Calculated properties

Crystal, Symmetry, Case, Method, Result
C4Hf3Ti, No. 65, -, DFT (PBE), lattice constant a 6.471 Å; lattice constant b 9.152 Å; lattice constant c 3.242 Å
PdPtTe4 (010), No. 14, slab thickness = 9.9 Å, DFT (PBE), work function 4.54 eV